ScIr2 deposited on 3C-SiC(001) by r²SCAN with HSE06 band edges (remark: this method failed its lab check) => electron barrier 0.77 eV, hole barrier 1.45 eV
ScAu on O-terminated diamond(110) by r²SCAN with HSE06 band edges (remark: this method failed its lab check) => electron barrier 4.28 eV, hole barrier 1.02 eV
Ta deposited on Si(001) by r²SCAN with HSE06 band edges (remark: this method failed a lab check: a barrier's change between two contacts on one III–V crystal; this method failed a lab check: a barrier's change between two nitrides or other such compounds on Si or Ge) => electron barrier 0.37 eV, hole barrier 0.75 eV [experimental value: Ta on Si: Schottky barrier for electrons = 0.58 eV (n-type Si)]
Ta3S2(010) contact to AlN(11-20) by r²SCAN+rVV10 with HSE06 band edges (remark: this method failed a lab check: a barrier's change between two metals on one substrate) => electron barrier 3.92 eV, hole barrier 1.73 eV
Pm-3n V3Sb(100) on Fm-3m MgO(100) by r²SCAN+rVV10 with HSE06 band edges (remark: this method failed a lab check: a barrier's change between two metals on one substrate) => electron barrier 2.62 eV, hole barrier 4.07 eV
single-layer antimonene/TiSe2 by r²SCAN+rVV10 with HSE06 band edges (remark: this method failed a lab check: a barrier's change between two contacts, against spectra) => electron barrier 1.589 eV, hole barrier -0.12 eV
Cmcm SrSn(111) on P-4m2 Ga2AsP(100) [zincblende (110)] by r²SCAN+rVV10 with HSE06 band edges (remark: this method failed a lab check: a barrier's change between two metals on one substrate) => electron barrier 1.58 eV, hole barrier 0.18 eV
CoPt deposited on β-Ga2O3(100) by r²SCAN with HSE06 band edges (remark: this method failed its lab check) => electron barrier 1.14 eV, hole barrier 3.04 eV
tetragonal MoO2(101) contact to PbZrO3(011) by r²SCAN+rVV10 with HSE06 band edges (remark: this method failed a lab check: a barrier's change between two metals on one substrate) => electron barrier 0.27 eV, hole barrier 3.27 eV
Au2Ga deposited on InAs(001) by r²SCAN with HSE06 band edges (remark: this method failed its lab check) => electron barrier -0.26 eV, hole barrier 0.51 eV
PdSi deposited on Si(110), with segregated Se by r²SCAN with HSE06 band edges (remark: this method failed its lab check) => electron barrier 0.36 eV, hole barrier 0.76 eV
Al2O3(0001) (corundum structure)/CuPd(110) interface by r²SCAN+rVV10 with HSE06 band edges => electron barrier 5.25 eV
RhO2 deposited on 4H-SiC(0001) by r²SCAN with HSE06 band edges (remark: this method failed its lab check) => electron barrier 1.64 eV, hole barrier 1.49 eV
Bi_(Ge,Si) at the NiSi0.5Ge0.5(10-1)/Si0.5Ge0.5(111) interface, 1.88×10¹⁴ per cm² by hybrid DFT (HSE06) (remark: an idealized interface; the same calculation in r2SCAN failed its lab check) => electron barrier 0.43 eV, hole barrier 0.49 eV
RhTe deposited on SiGe(110) by r²SCAN with HSE06 band edges (remark: this method failed its lab check) => electron barrier 0.73 eV, hole barrier 0.31 eV
P4/mcc NbTe4(110) on I-42m Cu2CdSnTe4(101) by r²SCAN+rVV10 with HSE06 band edges (remark: this method failed a lab check: a barrier's change between two metals on one substrate) => electron barrier 0.38 eV, hole barrier 0.13 eV
Ta deposited on Ge(110) by r²SCAN with HSE06 band edges (remark: this method failed a lab check: a barrier's change between two contacts on one III–V crystal; this method failed a lab check: a barrier's change between two nitrides or other such compounds on Si or Ge) => electron barrier 0.69 eV, hole barrier -0.04 eV [experimental value: Ta on Ge: Schottky barrier for electrons = 0.552 eV (n-type, sputtered, no nitrogen)]
Ag(111) on GaN(10−10) (wurtzite structure) by r²SCAN+rVV10 with HSE06 band edges => electron barrier 1.47 eV [experimental value: Ag on GaN: Schottky barrier for electrons = 0.89 eV ((0001) face, n-type, laterally homogeneous barrier, extrapolated to ideality factor near 1, current-voltage)]
TiGa3 deposited on Si(001) by r²SCAN with HSE06 band edges (remark: this method failed its lab check) => electron barrier 0.19 eV, hole barrier 0.93 eV
Be(0001) contact to IrF3(0001) by r²SCAN+rVV10 with HSE06 band edges (remark: this method failed a lab check: a barrier's change between two metals on one substrate) => electron barrier 0.78 eV, hole barrier 2.45 eV
Tl(0001) on ZrSiO4(100) (zircon structure) by r²SCAN+rVV10 with HSE06 band edges => electron barrier 1.57 eV
Ta5Si3 deposited on Si(001), with segregated Ba by r²SCAN with HSE06 band edges (remark: this method failed its lab check) => electron barrier 0.24 eV, hole barrier 0.88 eV
I4/mmm ZrH2(101) on Ia-3 Lu2O3(110) by r²SCAN+rVV10 with HSE06 band edges (remark: this method failed a lab check: a barrier's change between two metals on one substrate) => electron barrier 1.60 eV, hole barrier 4.11 eV
Er on InAlP2(110) by r²SCAN with HSE06 band edges (remark: this method failed a lab check: a barrier's change between two contacts on one III–V crystal; this method failed a lab check: a barrier's change between two nitrides or other such compounds on Si or Ge; 4f levels left out) => electron barrier 1.04 eV, hole barrier 1.20 eV